Simulation summary

Crystal & Space group & System & Method & Remark & Defect formation energy [eV] \\
\hline
monoclinic GaAlNP & Cm & neutral nitrogen vacancy (V_N) (site 1 of 3), 36-atom supercell, referenced to the pure elements & DFT-r2SCAN & - & 3.91 \\
orthorhombic Ti6CO2 & Pnnm & neutral carbon self-interstitial (C_i), 36-atom supercell, referenced to the pure elements & DFT-PBEsol & doubtful: a label or description may not fit the structure that was computed & -1.46 \\
TaSn3S6Se2 & - & neutral S vacancy (site 6 of 6) in a sheet, 36-atom cell, from the pure elements & PET-OMAD-S (machine-learned potential) & - & 1.56 \\
orthorhombic InGa6P7 & Imm2 & neutral gallium vacancy (V_Ga) (site 3 of 3), 28-atom supercell, referenced to the pure elements & DFT-r2SCAN & - & 4.76 \\
rhombohedral ordered InP0.375As0.625 & R3m & neutral indium vacancy (V_In) (site 5 of 8), 48-atom supercell, referenced to the pure elements & MS-PBEl & doubtful: it includes the strain energy of another functional's geometry & 3.49 \\
rhombohedral TiSn3S6Se2 & R-3m & neutral selenium-on-tin antisite defect (Se_Sn), 24-atom supercell, referenced to the pure elements & PET-OMat-S+D3(BJ) (machine-learned potential) & - & 1.80 \\
Hg3S2Se & Cm & neutral Hg vacancy (next to 2 S and 2 Se), 36-atom cell, from the pure elements & MACE-MPA-0+D3(BJ) (machine-learned potential) & - & 1.26 \\
tetragonal Hf2ZrNbN4 & I-4m2 & neutral nitrogen vacancy (V_N) (next to 3 Hf, 1 Nb and 2 Zr), 32-atom supercell, referenced to the pure elements & r2SCAN+SOC & doubtful: it includes the strain energy of another functional's geometry & 3.03 \\
Ba4PdSeI2 & P2/m & neutral Ba vacancy (next to 3 I, 1 Pd and 2 Se), 32-atom cell, from the pure elements & DFT-HSE06 & doubtful: it includes the strain energy of another functional's geometry & 0.72 \\
monoclinic Mg2GeSi2O8 & C2/m & neutral germanium-on-silicon antisite defect (Ge_Si), 26-atom supercell, referenced to the pure elements & WC & doubtful: it includes the strain energy of another functional's geometry & 3.19 \\
rhombohedral V2CGe & R3m & neutral vanadium vacancy (Vac_V) (site 1 of 2), 28-atom supercell, referenced to the pure elements & DFT-PBEsol & - & 3.01 \\
monoclinic LaPd8Cu4 & C2/m & neutral palladium self-interstitial (Pd_i), 26-atom supercell, referenced to the pure elements & r2SCAN+SOC & doubtful: it includes the strain energy of another functional's geometry & 2.11 \\
tetragonal Sr2Rh4NiSb3 & P-4m2 & neutral strontium-on-rhodium antisite defect (Sr_Rh) (site 3 of 3), 30-atom supercell, referenced to the pure elements & DFT-PBEsol & - & 1.61 \\
orthorhombic LuAlSi & Cmcm & neutral lutetium-on-aluminum antisite defect (Lu_Al), 36-atom supercell, referenced to the pure elements & PET-OMAD-S (machine-learned potential) & - & 0.30 \\
orthorhombic Ga5Al3AsSb7 & Pmm2 & neutral gallium vacancy (V_Ga) (site 2 of 3), 32-atom supercell, referenced to the pure elements & PET-MAD-S 1.6 (machine-learned potential) & - & 2.47 \\
rhombohedral In3AlNP3 & R3m & neutral aluminum vacancy (V_Al) (site 2 of 2), 48-atom supercell, referenced to the pure elements & PET-OMat-S+D3(BJ) (machine-learned potential) & - & 2.73 \\
trigonal V4CP2N & P-3m1 & neutral nitrogen-on-phosphorus antisite defect (N_P), 32-atom supercell, referenced to the pure elements & DFT-HSE06 & doubtful: it includes the strain energy of another functional's geometry & 1.46 \\
hexagonal Sc5As3 & P63/mcm & neutral arsenic vacancy (V_As), 32-atom simulation cell, As-rich chemical potentials & DFT-PBEsol & - & 4.43 \\
Li3SrNb4O12 & Im-3 & neutral Li vacancy, 40-atom cell, from the pure elements & r2SCAN+rVV10 & - & 2.30 \\
YCu11Zn & P-1 & neutral B interstitial, 26-atom cell, from the pure elements & PET-OMat-S (machine-learned potential) & - & 1.09 \\
monoclinic ordered Si0.5Ge0.4Sn0.1 & Cm & neutral tin-on-germanium antisite defect (Sn_Ge) (next to 2 Ge, 1 Si and 1 Sn), 30-atom supercell, referenced to the pure elements & r2SCAN+rVV10 & - & 0.37 \\
trigonal HfTaS2Se2 & P3m1 & neutral selenium-on-sulfur antisite defect (Se_S) (next to 3 Ta), 24-atom supercell, referenced to the pure elements & r2SCAN+rVV10+SOC & doubtful: it includes the strain energy of another functional's geometry & 0.42 \\
monoclinic In5GaP3As3 & Pm & neutral phosphorus vacancy (V_P) (site 1 of 3), 24-atom supercell, referenced to the pure elements & DFT-r2SCAN & - & 2.66 \\
Ga2Al2NP3 & P1 & neutral P vacancy (site 2 of 3), 32-atom cell, from the pure elements & DFT-r2SCAN & - & 2.98 \\